Computed values

Task: estimate the MACE-MPA-0 (machine-learned potential) result for neutral Ca_i in CaLa3Te4 in #65 (32-atom cell, from the pure elements).
Answer: E_form 2.92 eV

Task: estimate the DFT (PBEsol) result for MgIn3Ga2O8 in Imm2.
Answer: near-Fermi-level density of states (DOS, window half-width ≈ 0.4 eV) 0.091 states/eV per atom and mixing energy relative to MgGa5O8 and MgIn5O8 in the F-43m structure 16.04 meV per atom

Q: What does r2SCAN meta-GGA give for Sb_Se in Cd3ZnS2Se2 in #35 (1 in 8)?
A: The net μ_spin per cell is 1 μ_B and the maximum local spin moment is 0.263 μ_B.

Task: estimate the HSE06 hybrid DFT result for neutral V_C (next to 1 Ge and 3 Si) in ordered Ge2.5Si2.5C in #1 (24-atom cell, from the pure elements) (remark: doubtful: it includes the strain energy of another functional's geometry).
Answer: E_form -0.61 eV

Task: estimate the DD-RSH-CAM result for O_H (12-fold site) in Ba2H3Br in #164 (3.7% O).
Answer: calculated largest eigenvalue gap in the neighborhood of the Fermi level 3.111 eV, net μ_spin per cell 1 μ_B and maximum local spin moment 0.091 μ_B

Task: estimate the PET-OMat-S (machine-learned potential) result for the (100) face of Pb4SnSSe4 in #87 (9.5 Å film).
Answer: surface energy γ 0.23 J m⁻²

Task: estimate the HSE06 hybrid DFT result for La2Sc2HfZrPt4 in #21.
Answer: near-Fermi-level density of states (DOS, window half-width ≈ 0.4 eV) 0.697 states/eV per atom, G_Hill 27.73 GPa, isotropic Young's modulus in the Voigt–Reuss–Hill (VRH) scheme 76.82 GPa, frequency of the highest optical mode at Γ in the computed cell 269.7 cm-1, Poisson's ratio νH in the Hill approximation 0.385 and longitudinal wave velocity of the polycrystalline aggregate 3.810 km/s

Task: estimate the MACE-MPA-0 (machine-learned potential) result for neutral H_i in Zr3Mo3N4 in #155 (40-atom cell, from the pure elements).
Answer: E_form 0.05 eV

Q: What does HSE12 give for the (010) surface of Cu2CdIn2Se5 in Cm (4.1 Å film)?
A: The calculated lowest direct band-gap energy E_dir is 2.134 eV.

Q: What does HSE06 hybrid DFT give for the (100) face of HfPd4In3 in #139 (11.6 Å film)?
A: The WF is 4.49 eV.

Q: What does BEEF-vdW give for the (010) surface of In2ZrF6 in C2/m (15.5 Å film) (remark: doubtful: it includes the strain energy of another functional's geometry)?
A: The surface energy γ is 0.16 J m⁻².

Task: estimate the r2SCAN meta-GGA result for the (100) surface of CaLa4Te5 in I4/mmm (9.0 Å film).
Answer: near-Fermi-level density of states (DOS, window half-width ≈ 0.2 eV) 0.656 states/eV per atom

Q: What does r2SCAN meta-GGA give for Ag_Pd in Pd2Sn3 in #194 (1 in 12)?
A: The substitution energy E_sub is 1.37 eV.

Q: What does DFT (PBEsol) give for InSbSe2 in #166?
A: The bulk modulus is 46 GPa.

Q: What does DFT (PBEsol) give for the (11-20) surface of RuRh2Pd in R-3m (4.0 Å film)?
A: The near-Fermi-level density of states (DOS, window half-width ≈ 0.2 eV) is 1.837 states/eV per atom.

Q: What does DFT (PBEsol) give for the (101) face of scheelite-type ZrGeO4 (13.3 Å film)?
A: The IP is 6.13 eV.

Task: estimate the r2SCAN meta-GGA result for LaAu in Pnma.
Answer: E_form -0.92 eV/atom

Q: What does DFT (PBEsol) give for CsAuH3 in #139 (remark: without LO-TO splitting)?
A: The highest optical phonon frequency at Γ is 1927 cm-1.

Task: estimate the DFT (PBEsol) result for CoVO4 in #12.
Answer: lowest optical phonon frequency at Γ (imaginary shown as negative) 146.7 cm-1

Q: What does vdW-DF-cx give for a (100) film of Pt5Ag6 (about 9 Å thick ({211} on the underlying cubic axes), with Ni for the outermost Pt)?
A: The total magnetic moment per atom is 0.11 μB per atom.

Task: estimate the r2SCAN meta-GGA result for neutral V_Ag (site 3 of 4) in Ag7Al in #123 (32-atom cell, Ag-rich).
Answer: E_form 0.85 eV

Task: estimate the HSE06 hybrid DFT result for the (100) face of YCo2Ge2 in #139 (3.9 Å film).
Answer: near-Fermi-level density of states (DOS, window half-width ≈ 0.2 eV) 0.548 states/eV per atom

Task: estimate the DFT (PBEsol) result for Cd_Ga (site 4 of 5) in InGa5PAs5 in #6 (1 in 10).
Answer: substitution energy E_sub 1.09 eV

Task: estimate the MACE-MPA-0 (machine-learned potential) result for NaGdSe2 in #166.
Answer: E_form -1.73 eV/atom

Task: estimate the DFT (PBEsol) result for Pt_Li (next to 1 As, 3 Li and 2 Sb) in Cs2Li4AsSb in #25 (1 in 16).
Answer: substitution energy E_sub 0.91 eV

Q: What does DFT (PBEsol) give for neutral V_Y (13-fold site) in Y8Ru in #189 (27-atom cell)?
A: The near-Fermi-level density of states (DOS, window half-width ≈ 0.4 eV) is 1.300 states/eV per atom.

Q: What does r2SCAN meta-GGA give for HfTi3Mo2C4N2 in C2?
A: The near-Fermi-level density of states (DOS, window half-width ≈ 0.4 eV) is 0.347 states/eV per atom.

Task: estimate the DFT (PBEsol) result for Co3Ag3Cu in #160.
Answer: cell parameter a 2.667 angstrom, lattice parameter c 45.65 angstrom, mass per unit volume 9.989 g/cc, mean nearest-neighbor separation 2.582 angstrom and minimum distance between any two atoms 2.369 angstrom

Task: estimate the r2SCAN meta-GGA result for the (001) face of K2VBr6 in #12 (11.8 Å film).
Answer: conduction band minimum below the vacuum level 5.55 eV

Q: What does DFT (PBEsol) give for the (110) face of TaNb2Al in #123 (7.2 Å film)?
A: The near-Fermi-level density of states (DOS, window half-width ≈ 0.2 eV) is 1.183 states/eV per atom.

Task: estimate the PET-MAD-S 1.6 (machine-learned potential) result for the (010) face of BaIn4Sb2 in #12 (7.6 Å film).
Answer: surface energy γ 0.39 J m⁻²

Task: estimate the r2SCAN meta-GGA result for Y3Pt4Ge4 in C2/m.
Answer: cell parameter a 8.221 angstrom, b 13.82 angstrom and lattice parameter c 4.179 angstrom